First-principles data

We ran ωB97M-V/SMD//B3LYP-D4 on the first transition state in the aqueous cleavage of the Zn-O bond of Zn(OH)(H2O)2-OSn(OH)3 (a cluster model of an oxide of In, Ga, Zn or Sn, such as IGZO or ITO) by oxalic acid (3 further explicit waters, etchant at 1 mol/L, a path on which the metal first binds the new group; at this point: Zn-O forms) and found that its Zn-O WBO (bond to leaving group) is 0.15 and its Zn-O Wiberg bond order (forming bond) is 0.04.
We ran RPBE on diffusion of the Co self-interstitial along the coincidence interface of B20 CoSi(001) with Ta-terminated WC-type TaN(0001) (8:21 coincidence cell, rotation angle 0°, TaN strained by -0.5% and -1.5%) (remark: the same calculation in r2SCAN missed its lab check; an idealized interface; the defect's lowest form includes an antisite, and might come apart; not relaxed in its magnetic state; the interface was relaxed in a higher electronic state) and found that its E_segr vs the same defect in bulk CoSi (<0 = bound) is -2.97 eV.
When a C atom (bonded to 3 H and Ga; one of 2 alike) of intact adsorbed GaMe2Cl on α-cristobalite SiO2(101) with 4.9 single silanols per nm² (coverage 0.61 per nm²) is calculated with HSE06 ΔSCF on r2SCAN+rVV10 geometries (remark: not checked against measurements), the core-level C 1s binding-energy shift (relative to C bonded to 3 H and Ga in gaseous GaMe2Cl) is -0.90 eV.
When PtAl2 (space group Fm-3m) (fluorite-type structure, under a constant hydrostatic pressure of 8 GPa, in tension along [111], other stresses relaxed, stress and strain counted from the hydrostatic state) is calculated with DFT (r2SCAN) (remark: past the first instability in r2SCAN), the ε_trans (⊥ load, ⊥ [1-10]) at ε_axial = +22.5% is -7.8 %, the ε_trans (⊥ load, ⊥ [1-10]) at ε_axial = +25% is -8.3 %, the ε_trans (⊥ load, ⊥ [1-10]) at ε_axial = +27.5% is -8.8 %, the ε_trans (⊥ load, ⊥ [1-10]) at ε_axial = +30% is -9.3 %, the ε_trans (⊥ load, ⊥ [1-10]) at ε_axial = +32.5% is -9.7 % and the ε_trans (⊥ load, ⊥ [1-10]) at ε_axial = +35% is -10.2 %.
When an O atom (bonded to 1 In and 2 Ga; 3.08 Å from the defect) at an O vacancy with one H 2.4 Å away (charge -1; as H on metal; the missing O was bonded to 3 In and 1 Ga; the metals nearest to the vacant site are Ga at 1.4 Å, In at 1.9 Å, In at 2.1 Å, In at 2.5 Å and Ga at 3.4 Å) in InGaZnO4 (amorphous) is calculated with DFT (r2SCAN) (remark: not checked against measurements; a learned potential made the glass; it may ionize in a larger cell; metals trap two of the electrons, and in HSE06 such forms are almost never as stable as charge +1; without the cell's charged background, about 0.2 eV higher per unit of positive charge; with the core hole its sign may differ), the initial-state ΔBE(O 1s) vs. the O mean in the defect-free film is 0.18 eV and the initial-state ΔBE(O 1s) vs. the same atom without the defect is -0.07 eV.
We ran hybrid DFT (HSE06) on a Ga vacancy neighboring a substitutional S impurity at the As site in gallium arsenide (charge -1, spin 1/2, about Cs symmetry, nucleus: As with 4 Ga at 2.45 to 2.47 Å, 4.16 Å from the atom with the most spin, mean of 2 alike) and found that its net unpaired spin inside the atomic Voronoi polyhedron is 0.024 electrons, its s-orbital spin population in the atom's PAW sphere is 0.001 electrons and its local p-channel spin population (PAW-sphere projection) is 0.015 electrons.
When an O atom (bonded to 4 In; 2.82 Å from the defect) at interstitial H (charge +1; as a hydroxyl; nearest metals In at 2.5 Å, In at 2.6 Å, In at 2.6 Å, In at 2.7 Å and In at 3.2 Å) in amorphous indium gallium zinc oxide with an atomic ratio of In:Ga:Zn = 10:1:1 is calculated with DFT (r2SCAN) (remark: such values missed their lab check; a learned potential made the glass), the ¹⁷O quadrupolar coupling constant C_Q is 1.84 MHz and the electric field gradient asymmetry parameter is 0.81.
We ran ωB97M-V//ωB97X-D3(BJ) on the gas-phase dissociation YCl2(NHtBu)⁺ (rearranged) → YCl2⁺ + NHtBu (remark: not checked against measurements) and found that its dissociation energy at 0 K is 2.69 eV.
We ran HSE06 on r2SCAN geometries on Al-site Na at a c-type TSD in aluminum nitride (space group P63mc) (b = [0001], line direction [0001], lowest-energy core found, one defect every 10.0 Å along the line) (remark: the same calculation in r2SCAN missed its lab check in Si) and found that its dislocation binding energy of the defect with charge -2, positive if attractive is 3.65 eV and its dislocation binding energy of the defect with charge -1, positive if attractive is 4.49 eV.
When ferromagnetic Ni(100) with one Ni atom at a depth of 1.7 Å replaced by Zn is calculated with rev-vdW-DF2, the height of Zn relative to the top atomic plane of the clean surface is -1.69 Å, the Δr(Zn) relative to the lattice site is 0.00 Å, the d_min(Zn–Ni) is 2.48 Å, the q_Bader(Zn) is 0.29 e, the net change in the slab magnetic moment is -1.7 Bohr magnetons and the maximum host-atom displacement Δr_max is 0.05 Å.
When gallium nitride (space group F-43m) (under uniaxial tension along [111], all other stress components relaxed) is calculated with DFT (r2SCAN), the minimum Ga–N distance at maximum stress among atoms that are neighbors in the unstrained crystal is 1.96 Å and the maximum Ga–N bond length at peak stress (bonds as defined in the unstrained crystal) is 2.23 Å.
When the band of the wag of NH2 bonded to Si (2 modes per cell) at the reacting site before the step N-H* + Hf(NEtMe)4 → N-Hf(NEtMe)3* + HNEtMe on Si(100)-(2×1) with 0.5 ML NH2 and 0.5 ML H (one of each on every dimer, NH2 all on one side of the row) (simulation cell of 1.2 nm²) is calculated with r2SCAN+rVV10, the intensity-weighted band centre (harmonic) is 534 cm^-1 and the ω_harm (D in place of H) is 431 cm^-1.